Simulation summary

Compound	Case	Theory	Remark	Result
surface reaction Ni(TMEDA)Cl₂(ads) + AlH₂(ads) → Ni(TMEDA)Cl(ads) + AlH₂Cl(ads) on NiAl(110) with Al/Ni termination	tmeda: tetramethylethylenediamine	harmonic transition-state theory on r2SCAN+rVV10//rev-vdW-DF2	the same calculation in rev-vdW-DF2 missed its lab check on barriers; the saddle is only one stage's, and another may be higher; DFT didn't follow the whole path	log10 of the forward rate constant in site⁻¹ s⁻¹ at 200 °C and unit coverages 9.1; log10 of the forward rate constant in site⁻¹ s⁻¹ at 300 °C and unit coverages 9.7; log10 of the forward rate constant in site⁻¹ s⁻¹ at 400 °C and unit coverages 10.1; lg(k_rev/s⁻¹) at 300 °C, site-normalised, unit coverages 0.4
HCO(ads) → CH(ads) + O(ads) on Ir(111) at an O precoverage of 7.8 nm⁻²	A = 1.03 nm²	harmonic transition-state theory on rev-vdW-DF2	this method missed its lab check on clean surfaces' barriers	log10(kf/s⁻¹) at 200 °C -6.1; log10(kf/s⁻¹) at 300 °C -2.7; log10(kf/s⁻¹) at 400 °C -0.4; lg(k_rev/s⁻¹) at 300 °C, site-normalised, unit coverages 5.0
Si₂H₆_ads + F_ads → SiH₃SiH₂_ads + HF_ads over PtSi(011) with Si termination (cell axes b < a < c)	-	harmonic transition-state theory on rev-vdW-DF2	this method missed its lab check on barriers; only an estimate, as no saddle converged	log10 of the forward rate constant in site⁻¹ s⁻¹ at 200 °C and unit coverages 0.9; log10 of the forward rate constant in site⁻¹ s⁻¹ at 300 °C and unit coverages 2.8; log10 of the forward rate constant in site⁻¹ s⁻¹ at 400 °C and unit coverages 4.2; lg(k_rev/s⁻¹) at 300 °C, site-normalised, unit coverages 9.8
step in which adsorbed CH₂C(O)CHCCHCH and adsorbed O react to give adsorbed CH₂C(O)CHCCHC and adsorbed OH on Rh(111)	-	harmonic transition-state theory on optB88-vdW//rev-vdW-DF2	the same calculation in rev-vdW-DF2 missed its lab check on barriers	log10 of the forward rate constant in site⁻¹ s⁻¹ at 200 °C and unit coverages -2.3; log10 of the forward rate constant in site⁻¹ s⁻¹ at 300 °C and unit coverages 0.4; log10 of the forward rate constant in site⁻¹ s⁻¹ at 400 °C and unit coverages 2.4; lg(k_rev/s⁻¹) at 300 °C, site-normalised, unit coverages 3.2
cyclo[CH(O)CHCHCHCH]_ads → Cp_ads + O_ads on the (0001) facet of Ru	-	harmonic transition-state theory on optB88-vdW//rev-vdW-DF2	the same calculation in rev-vdW-DF2 missed its lab check on barriers	log10(kf/s⁻¹) at 200 °C 10.8; log10(kf/s⁻¹) at 300 °C 11.2; log10(kf/s⁻¹) at 400 °C 11.4; lg(k_rev/s⁻¹) at 300 °C, site-normalised, unit coverages -2.8
surface reaction HCO_ads → CO_ads + H_ads on NiSi(010) terminated by both Ni and Si atoms (axis convention b < a < c)	-	harmonic transition-state theory on RPBE//rev-vdW-DF2	-	log10(kf/s⁻¹) at 200 °C 1.4; log10(kf/s⁻¹) at 300 °C 3.5; log10(kf/s⁻¹) at 400 °C 5.0; lg(k_rev/s⁻¹) at 300 °C, site-normalised, unit coverages 2.2
the reaction Ti(N(CH3)2)2(Cp)* → Ti(N(CH3)2)2* + (Cp)* on Al-terminated γ-TiAl(110)	-	harmonic transition-state theory on r2SCAN+rVV10//rev-vdW-DF2	the same calculation in rev-vdW-DF2 missed its lab check on barriers; the saddle has no imaginary mode on a rigid slab; DFT didn't follow the whole path; the slab's lower magnetic state isn't used	log10(kf/s⁻¹) at 200 °C -0.9; log10(kf/s⁻¹) at 300 °C 1.9; log10(kf/s⁻¹) at 400 °C 3.8
reaction C2H6* → 2 CH3* on Al-terminated θ-CuAl2(001)	-	harmonic transition-state theory on RPBE//rev-vdW-DF2	-	log10(kf/s⁻¹) at 200 °C -18.4; log10(kf/s⁻¹) at 300 °C -13.0; log10(kf/s⁻¹) at 400 °C -9.3; lg(k_rev/s⁻¹) at 300 °C, site-normalised, unit coverages -14.3; log10 of the reactive sticking coefficient at 300 °C -27.6
*CH₂OH → *HCHO + *H on the Co/Si-terminated CoSi(100) facet	-	harmonic transition-state theory on RPBE//rev-vdW-DF2	-	log10(kf/s⁻¹) at 200 °C 6.9; log10(kf/s⁻¹) at 300 °C 8.0; log10(kf/s⁻¹) at 400 °C 8.7; lg(k_rev/s⁻¹) at 300 °C, site-normalised, unit coverages 4.8
the reaction H2O* + O* → 2 OH* on Mo/Si-terminated tetragonal MoSi2(110)	-	harmonic transition-state theory on optB88-vdW//rev-vdW-DF2	the same calculation in rev-vdW-DF2 missed its lab check on barriers; a lower minimum lies just before the saddle	log10 of the forward rate constant in site⁻¹ s⁻¹ at 200 °C and unit coverages 9.8; log10 of the forward rate constant in site⁻¹ s⁻¹ at 300 °C and unit coverages 10.1; log10 of the forward rate constant in site⁻¹ s⁻¹ at 400 °C and unit coverages 10.3
the reaction Si2H6* + F* → SiH3SiH2* + HF* on Si-terminated C54-TiSi2(111)	-	harmonic transition-state theory on RPBE//rev-vdW-DF2	-	log10 of the forward rate constant in site⁻¹ s⁻¹ at 200 °C and unit coverages -4.9; log10 of the forward rate constant in site⁻¹ s⁻¹ at 300 °C and unit coverages -1.8; log10 of the forward rate constant in site⁻¹ s⁻¹ at 400 °C and unit coverages 0.4; lg(k_rev/s⁻¹) at 300 °C, site-normalised, unit coverages 3.9
the reaction CCCHCCC* → CHCCC* + C2* on Mo(321)	-	harmonic transition-state theory on rev-vdW-DF2	this method missed its lab check on barriers	log10(kf/s⁻¹) at 200 °C 7.1; log10(kf/s⁻¹) at 300 °C 8.1; log10(kf/s⁻¹) at 400 °C 8.9; lg(k_rev/s⁻¹) at 300 °C, site-normalised, unit coverages 1.3
the reaction Ta((CH3)3CN)(N(CH3)2)3* → Ta(N(CH3)2)3* + (CH3)3CN* on Si-terminated TaSi2(10-12)	-	harmonic transition-state theory on RPBE//rev-vdW-DF2	the reactant is unbound in this method, so this means little	log10(kf/s⁻¹) at 200 °C -5.6; log10(kf/s⁻¹) at 300 °C -2.5; log10(kf/s⁻¹) at 400 °C -0.3
conversion of the ring species cyclo[CH₂CH₂CH₂CHCH]* to cyclo[CH₂CH₂CHCHCH]* with release of H* onto Al/Sc-terminated Al₃Sc(111)	-	harmonic transition-state theory on rev-vdW-DF2	this method missed its lab check on barriers	log10(kf/s⁻¹) at 200 °C 7.9; log10(kf/s⁻¹) at 300 °C 8.9; log10(kf/s⁻¹) at 400 °C 9.6; lg(k_rev/s⁻¹) at 300 °C, site-normalised, unit coverages 8.6; log10 of the reactive sticking coefficient at 300 °C -1.7
surface reaction W(CH₃)₆_ads + H_ads → W(CH₃)₅_ads + CH₄_ads on Si-terminated tetragonal WSi₂(112)	-	harmonic transition-state theory on RPBE//rev-vdW-DF2	-	log10 of the forward rate constant in site⁻¹ s⁻¹ at 200 °C and unit coverages -1.7; log10 of the forward rate constant in site⁻¹ s⁻¹ at 300 °C and unit coverages 0.7; log10 of the forward rate constant in site⁻¹ s⁻¹ at 400 °C and unit coverages 2.3; lg(k_rev/s⁻¹) at 300 °C, site-normalised, unit coverages -4.6
ligand-loss step Al(N(CH₃)₂)3Cl(ad) → Al(N(CH₃)₂)2Cl(ad) + N(CH₃)₂(ad) on the Al/Ir-terminated IrAl(110) slab	-	harmonic transition-state theory on RPBE//rev-vdW-DF2	DFT didn't follow the whole path	log10(kf/s⁻¹) at 200 °C 7.7; log10(kf/s⁻¹) at 300 °C 8.6; log10(kf/s⁻¹) at 400 °C 9.2; lg(k_rev/s⁻¹) at 300 °C, site-normalised, unit coverages 0.4